cubic ZnTe [F-43m, No. 216], Ca_Zn defect, atoms exchanged with reservoirs of the pure elements by r2SCAN+rVV10 with HSE06 band edges (remark: not checked against measurements) => formation energy with Fermi level in mid gap -1.32 eV, most stable charge with Fermi level in mid gap 0.00 e
InAl3P4 [P-43m], Pt on Al's site, an ordered alloy, with the pure elements as reservoirs by hybrid DFT (HSE06) (remark: a hybrid suits this metal reservoir poorly; not checked against measurements) => formation energy with Fermi level in mid gap 2.33 eV, most stable charge with Fermi level in mid gap 0.00 e, formation energy with Fermi level at valence band top (charge +1) 1.66 eV, formation energy with Fermi level at valence band top (charge 0) 2.33 eV, formation energy with Fermi level at valence band top (charge -1) 3.57 eV, formation energy with Fermi level at valence band top (charge -2) 5.53 eV
FeSi-type RuSi, Au_i defect, atoms exchanged with reservoirs of the pure elements by r2SCAN with HSE06 band edges (remark: an unsure finite-size correction; a lower state may be missing; not checked against measurements) => formation energy with Fermi level in mid gap 6.78 eV, most stable charge with Fermi level in mid gap 1 e
ferroelectric SrBi2Ta2O9, Li_i defect, atoms exchanged with reservoirs of the pure elements by hybrid DFT (HSE06) (remark: a lower state may be missing; not checked against measurements) => formation energy with Fermi level in mid gap -2.00 eV, most stable charge with Fermi level in mid gap 1 e, formation energy with Fermi level at valence band top (charge +1) -3.87 eV
rhombohedral LaAlO3 [R-3c], Sc on Al's site, with the pure elements as reservoirs by rev-vdW-DF2 with HSE06 band edges (remark: not checked against measurements) => formation energy with Fermi level in mid gap -0.35 eV, most stable charge with Fermi level in mid gap 0.00 e
rhombohedral BaTiO3, Pd_i defect, atoms exchanged with reservoirs of the pure elements by hybrid DFT (HSE06) (remark: a lower state may be missing; a hybrid suits this metal reservoir poorly; not checked against measurements) => formation energy with Fermi level in mid gap 3.30 eV, most stable charge with Fermi level in mid gap 2 e, formation energy with Fermi level at valence band top (charge +4) -1.39 eV, formation energy with Fermi level at valence band top (charge +3) -1.14 eV, formation energy with Fermi level at valence band top (charge +2) -0.86 eV, formation energy with Fermi level at valence band top (charge 0) 5.32 eV
cubic Mg3CdTe4 [P-43m, No. 215], Al_Mg defect, ordered structure, atoms exchanged with the bulk elements by hybrid DFT (HSE06) (remark: not checked against measurements) => formation energy with Fermi level in mid gap 1.00 eV, most stable charge with Fermi level in mid gap 1 e, formation energy with Fermi level at valence band top (charge +1) -0.37 eV, formation energy with Fermi level at valence band top (charge -1) 4.88 eV
monoclinic BiSbTe3 [P2/m, No. 10], Ta_Sb defect, ordered structure, atoms exchanged with the bulk elements by r2SCAN+rVV10 with HSE06 band edges (remark: an unsure finite-size correction; not checked against measurements) => formation energy with Fermi level in mid gap 0.19 eV, most stable charge with Fermi level in mid gap 2 e
rhombohedral Bi2Se3 [R-3m, No. 166], B_i defect, atoms exchanged with reservoirs of the pure elements by r2SCAN+rVV10 with HSE06 band edges (remark: a lower state may be missing; not checked against measurements) => formation energy with Fermi level in mid gap 1.00 eV, most stable charge with Fermi level in mid gap 3 e
wurtzite BeO [P63mc, No. 186], Br_O defect, atoms exchanged with reservoirs of the pure elements by hybrid DFT (HSE06) (remark: not checked against measurements) => formation energy with Fermi level in mid gap 8.52 eV, most stable charge with Fermi level in mid gap 1 e, formation energy with Fermi level at valence band top (charge +1) 3.74 eV, formation energy with Fermi level at valence band top (charge -1) 20.23 eV
Ga7AlAs8 [F-43m], Cr on Ga's site, an ordered alloy, on the 4a site with 4 As neighbours at a mean 2.46 Å, with the pure elements as reservoirs by rev-vdW-DF2 with HSE06 band edges (remark: not checked against measurements) => formation energy with Fermi level in mid gap 1.77 eV, most stable charge with Fermi level in mid gap 0.00 e
cubic Zn4SeS3 [P-43m, No. 215], Si_Zn defect, ordered structure, atoms exchanged with the bulk elements by hybrid DFT (HSE06) (remark: not checked against measurements) => formation energy with Fermi level in mid gap 2.03 eV, most stable charge with Fermi level in mid gap 2 e, formation energy with Fermi level at valence band top (charge +2) -1.00 eV, formation energy with Fermi level at valence band top (charge 0) 3.29 eV
zincblende AlSb, K_Al defect, atoms exchanged with reservoirs of the pure elements by hybrid DFT (HSE06) (remark: not checked against measurements) => formation energy with Fermi level in mid gap 2.57 eV, most stable charge with Fermi level in mid gap -1 e, formation energy with Fermi level at valence band top (charge -1) 3.45 eV, formation energy with Fermi level at valence band top (charge -2) 4.40 eV
cubic GaAl3P4 [P-43m, No. 215], Pd_Al defect, ordered structure, atoms exchanged with the bulk elements by hybrid DFT (HSE06) (remark: a hybrid suits this metal reservoir poorly; not checked against measurements) => formation energy with Fermi level in mid gap 2.66 eV, most stable charge with Fermi level in mid gap -1 e, formation energy with Fermi level at valence band top (charge +1) 2.29 eV, formation energy with Fermi level at valence band top (charge 0) 2.75 eV, formation energy with Fermi level at valence band top (charge -1) 3.81 eV, formation energy with Fermi level at valence band top (charge -2) 5.66 eV
wurtzite CdSe [P63mc, No. 186], Mn_Cd defect, atoms exchanged with reservoirs of the pure elements by rev-vdW-DF2 with HSE06 band edges (remark: not checked against measurements) => formation energy with Fermi level in mid gap 0.22 eV, most stable charge with Fermi level in mid gap 0.00 e
triclinic Ge4SeS3 [P-1, No. 2], Li_i defect, ordered structure, atoms exchanged with the bulk elements by r2SCAN+rVV10 with HSE06 band edges (remark: a lower state may be missing; not checked against measurements) => formation energy with Fermi level in mid gap -0.80 eV, most stable charge with Fermi level in mid gap 1 e
stibnite Sb2S3 [Pnma], interstitial N, with the pure elements as reservoirs by rev-vdW-DF2 with HSE06 band edges (remark: a lower state may be missing; not checked against measurements) => formation energy with Fermi level in mid gap 1.71 eV, most stable charge with Fermi level in mid gap -1 e
zincblende CdTe [F-43m, No. 216], H_Te defect, atoms exchanged with reservoirs of the pure elements by r2SCAN+rVV10 with HSE06 band edges (remark: not checked against measurements) => formation energy with Fermi level in mid gap 2.51 eV, most stable charge with Fermi level in mid gap 1 e
tausonite (SrTiO3), Se_O defect, atoms exchanged with reservoirs of the pure elements by r2SCAN with HSE06 band edges (remark: not checked against measurements) => formation energy with Fermi level in mid gap 6.06 eV, most stable charge with Fermi level in mid gap 0.00 e
tetragonal lead titanate, Er incorporated on the Pb sublattice, using elemental reference phases for the atomic chemical potentials by hybrid DFT (HSE06) (remark: the guest's 4f shell is frozen; not checked against measurements) => formation energy with Fermi level in mid gap -6.11 eV, most stable charge with Fermi level in mid gap 1 e, formation energy with Fermi level at valence band top (charge +1) -7.67 eV, formation energy with Fermi level at valence band top (charge 0) -4.81 eV
cubic InAl3As4 [P-43m, No. 215], Fe_Al defect, ordered structure, atoms exchanged with the bulk elements by hybrid DFT (HSE06) (remark: a hybrid suits this metal reservoir poorly; not checked against measurements) => formation energy with Fermi level in mid gap 1.21 eV, most stable charge with Fermi level in mid gap -1 e, formation energy with Fermi level at valence band top (charge 0) 1.62 eV, formation energy with Fermi level at valence band top (charge -1) 2.28 eV
monoclinic ScAl7N8 [Cm, No. 8], P_i defect, ordered structure, atoms exchanged with the bulk elements by hybrid DFT (HSE06) (remark: a lower state may be missing; not checked against measurements) => formation energy with Fermi level in mid gap 5.63 eV, most stable charge with Fermi level in mid gap 0.00 e, formation energy with Fermi level at valence band top (charge +3) -1.52 eV, formation energy with Fermi level at valence band top (charge 0) 5.63 eV
cubic MgZn7Se8 [F-43m, No. 216], Nb_Mg defect, ordered structure, atoms exchanged with the bulk elements by rev-vdW-DF2 with HSE06 band edges (remark: not checked against measurements) => formation energy with Fermi level in mid gap 2.93 eV, most stable charge with Fermi level in mid gap 1 e
Al8SbAs7 [F-43m], Li on Al's site, an ordered alloy, on the 16e site with 4 As neighbours at a mean 2.48 Å, with the pure elements as reservoirs by rev-vdW-DF2 with HSE06 band edges (remark: not checked against measurements) => formation energy with Fermi level in mid gap 1.21 eV, most stable charge with Fermi level in mid gap -2 e